When Cs2F4InK (Cm) is calculated with r2SCAN meta-GGA, the density is 4.133 g/cm³, the average distance from each atom to its closest neighbor is 2.538 Å, the unit-cell edge length a is 8.141 Å, the b lattice parameter is 8.570 Å, the c lattice constant is 5.710 Å and the β (conventional cell) is 90.17 °. We ran DD-RSH-CAM on AlGa2InP4 (P3m1) and found that its calculated largest eigenvalue gap in the neighborhood of the Fermi level is 1.948 eV and its calculated highest occupied to lowest unoccupied eigenvalue gap is 1.948 eV. When Ti4FeCoIn2 (P-1) is calculated with PET-OMat-S (machine-learned potential), the atomic volume is 17 A^3/atom. We ran WC on a film with its surfaces parallel to the (010) planes of Se3Sn2Sr (around 11 Å in thickness, indices relative to the ordered structure's axes, outermost Se exchanged for Te) and found that its ionization potential is 4.5 eV.